Calculated properties

At the PBEsol level, a (001) slab of monoclinic Sc2Zr2N3 (No. 12) (5.4 Å slab) shows a computed energy band gap of 0.00 eV.